According to PBEsol, RbSr2O6I [R-3] has an ε(0) of 9.4.
At the HSE06 level, NiAs-type ScTe (-1% [1-100] uniaxial strain) shows a N(E) within ~0.2 eV of EF of 0.518 states/eV per atom, a Fermi velocity averaged over the Fermi surface of 4.737 10⁵ m/s, an E_strain of 0.670 meV atom⁻¹ and a stress along the uniaxial loading direction (positive for tension) of -0.715 GPa.
According to PET-MAD-S 1.6 (machine-learned potential), SrLi4P2 [R-3m] has an E_f of -0.97 eV atom⁻¹.
At the LDA level, ZrSn2O6 [P-31m] shows an E_f of -2.55 eV atom⁻¹.
At the HSE06 level, Cd2Ni3Si [R-3m] (on the lattice of Mg2Ni3Si) shows a calculated VBM–CBM gap of 0.00 eV.
According to PET-OMat-S (machine-learned potential), Mn2SnTe4 [Cmmm] (remark: not the ground state; without LO-TO splitting) has a highest phonon wavenumber at q = 0 (without LO–TO splitting) of 172 cm^-1.
According to PBEsol, Y2SnS [R-3m] (fixed Y2GeS cell) (remark: without LO-TO splitting) has a highest phonon wavenumber at q = 0 (without LO–TO splitting) of 296 cm^-1.
At the PBEsol level, W2MnCr3 [Amm2] shows a wavenumber of the lowest-lying optical phonon at the Brillouin zone centre (negative if imaginary) of 118.4 cm^-1.
When Nb3Ir (Pm-3n) is measured, the band gap is 0 eV (A15, a metal, no gap). At the r2SCAN+SOC level, Nb3Ir [Pm-3n] shows a calculated VBM–CBM gap of 0.00 eV.
At the SG4 level, AgAlCl4 [I-4] shows a Voigt–Reuss–Hill shear modulus of 2.21 GPa, a VRH Young's modulus of 5.35 GPa, a C11 of 5.59 GPa, a C12 of 0.05 GPa and a C13 of 3.04 GPa.
According to HSE06, In4AsN2P [Cm] has an In4N3P–In4As3P mixing energy (Cm endmembers as reference) of 100.3 meV atom⁻¹.
At the B1WC level, CdHgZn2Se4 [Cm] (+2% [100] uniaxial strain) shows a calculated VBM–CBM gap of 1.16 eV.
According to r²SCAN, Rh3IrAl4 [P4/mmm] has an intrinsic resistivity at 300 K of 4.8 μΩ·cm.
According to HSE06+D3(BJ), Sn4TiS4Se6 [P3m1] (at 2 GPa) has a V/N of 21.7 Å³ per atom.
At the PBEsol level, AuAl [P-6m2] shows a N(E) within ~0.2 eV of EF of 0.292 states/eV per atom and a Fermi velocity averaged over the Fermi surface of 11.33 10⁵ m/s.
According to LDA, D022 VAl3 [I4/mmm] (+0.5% biaxial strain in the (110) plane) (remark: without LO-TO splitting) has a highest phonon wavenumber at q = 0 (without LO–TO splitting) of 398 cm^-1.
At the optB86b-vdW level, TiNbGaAl [Pmmm] (+1% equibiaxial strain in (100)) shows a calculated VBM–CBM gap of 0.00 eV.
According to HISS, Pd2InF8 [C2/m] has a N(E) within ~0.4 eV of EF of 0.103 states/eV per atom.
At the r²SCAN level, Hg2As3Br [C2/c] shows a V/N of 26.1 Å³ per atom.
According to r²SCAN, ScNi3B2 [P6/mmm] has a unit-cell parameter a of 4.834 angstrom, a c lattice constant of 3.058 angstrom, a density of 6.510 g cm⁻³, a ⟨dNN⟩ of 2.190 angstrom and an average distance from Ni to its 4 nearest neighbors of 2.070 angstrom.
At the HSE06 level, NbAuZn2 [Cmmm] shows a V/N of 16.0 Å³ per atom.
At the r2SCAN+D4 level, Mg2Bi2S4BrCl [Cm] shows an average electron effective mass of 0.45 m0.
According to r²SCAN, Zn2HgTe3 [I212121] (remark: without LO-TO splitting) has a highest phonon wavenumber at q = 0 (without LO–TO splitting) of 184 cm^-1.
According to AM05, SrZn3O4 [Pm-3m] has a V/N of 11.9 Å³ per atom.
According to HSE06, Ga6N2P3As [P3m1] (+3% biaxial strain in (0001), no Poisson relaxation) has a N(E) within ~0.4 eV of EF of 0.035 states/eV per atom, an E_strain of 21.61 meV atom⁻¹ and a direction-averaged in-plane stress σip (positive for tension) of 6.136 GPa.
According to HSE06, Al2Ga2N2AsSb [Pmm2] has a N(E) within ~0.4 eV of EF of 0.118 states/eV per atom and a highest Γ-point phonon frequency of the simulation cell of 801.8 cm^-1.
According to SevenNet-l3i5 (machine-learned potential), BaV2F6 [P-31m] (remark: not the ground state) has a Voigt–Reuss–Hill shear modulus of 19.58 GPa, a VRH Young's modulus of 53.11 GPa, a C11 of 83.42 GPa, a C12 of 49.22 GPa, a C13 of 50.72 GPa and a C33 of 85.65 GPa.
At the r²SCAN level, Heusler HfPd2Sn [Fm-3m] (-1.6% equibiaxial strain in (001)) shows a density of 11.98 g cm⁻³, a ⟨dNN⟩ of 2.844 angstrom, a minimum distance from Hf to its nearest neighbors of 2.844 angstrom, a maximum first-shell bond length around hafnium of 2.844 angstrom and a strain perpendicular to the (001) plane of 3.457 %.
At the MGGAC level, SnPtSe4 [Imma] shows an average electron effective mass of 0.41 m0.
At the r2SCAN+rVV10 level, VTe2 [R3m] shows a magnetic moment per atom of 0.33 μ_B/atom.
According to r²SCAN, PbScO2F [P21/m] (remark: without LO-TO splitting) has a highest phonon wavenumber at q = 0 (without LO–TO splitting) of 555 cm^-1.
At the LDA level, NbNiCd [F-43m] shows a V/N of 16.7 Å³ per atom.